First-principles data

CsAgSiC in Ama2; DFT (r2SCAN) (remark: doubtful: the cell and its end members may not have kept one structure); mixing energy relative to CsAgC$_{2}$ and CsAgSi$_{2}$ in the P42/mmc structure: 258.2 meV atom⁻¹